According to PBEsol, an arsenic-on-indium substitution in InP (indium phosphide) (charge state +2) has an onsite force constant Φii of the arsenic atom along any direction of 10.6 eV/Å².